{"formula": "ZrSSe-on-PtSe2 bilayer, AbC AbC stacked, with the ZrSSe layer ordered S-Zr-Se upward", "case": "anion positions in capital letters, lowest plane first, strained to remove the lattice mismatch", "xc": "rev-vdW-DF2", "remark": "not checked against measurements", "electrostatic potential step (vacuum above minus below) [mV]": -3.9, "interlayer shear mode of rigid layers [cm-1]": 18.9, "interlayer breathing mode of rigid layers [cm-1]": 31.5}
{"formula": "SnSSe (S/Sn/Se, bottom to top) atop monolayer SnSe2, AbC BaC stacking", "case": "anion positions in capital letters, lowest plane first, strained to remove the lattice mismatch", "xc": "rev-vdW-DF2", "remark": "not checked against measurements", "electrostatic potential step (vacuum above minus below) [mV]": 147.4, "interlayer shear mode of rigid layers [cm-1]": 20.1, "interlayer breathing mode of rigid layers [cm-1]": 27.9}
{"formula": "antiparallel bilayer of H-WTe2 on HfS2 midway between AbC AcA and AbC BaB stacking", "case": "anion positions in capital letters, lowest plane first, strained to remove the lattice mismatch", "xc": "optB86b-vdW", "remark": "not checked against measurements; rough, as the gap is nearly or fully closed", "electrostatic potential step (vacuum above minus below) [mV]": 463.9}
{"formula": "monolayer PtSSe on monolayer GaS, S-Pt-Se from the bottom, in AbbA BaC stacking", "case": "anion positions in capital letters, lowest plane first, strained to remove the lattice mismatch", "xc": "HSE06-D3(BJ) on r2SCAN+rVV10 geometries", "remark": "not checked against measurements", "electrostatic potential step (vacuum above minus below) [mV]": 701.0}
{"formula": "a bilayer of GaSe-type GaInSe2 (Se-Ga-In-Se from the bottom) in AbbA CaaC stacking", "case": "sites lettered from the bottom, anions in capitals", "xc": "optB86b-vdW", "remark": "not checked against measurements", "electrostatic potential step (vacuum above minus below) [mV]": -386.6, "interlayer shear mode of rigid layers [cm-1]": 12.6, "interlayer breathing mode of rigid layers [cm-1]": 23.8}
{"formula": "bilayer of GaSe-type Ga2SeTe (Se-Ga-Ga-Te from the bottom) on SnSe2 in AbC CaaC stacking", "case": "anion positions in capital letters, lowest plane first, strained to remove the lattice mismatch", "xc": "HSE06-D3(BJ) on r2SCAN+rVV10 geometries", "remark": "not checked against measurements", "electrostatic potential step (vacuum above minus below) [mV]": 356.8}
{"formula": "single-layer ZrSe2 capped with an oppositely oriented CdCl2 monolayer in the AbC BaC arrangement", "case": "anion positions in capital letters, lowest plane first, strained to remove the lattice mismatch", "xc": "HSE06-D3(BJ) on r2SCAN+rVV10 geometries", "remark": "not checked against measurements", "electrostatic potential step (vacuum above minus below) [mV]": 34.3}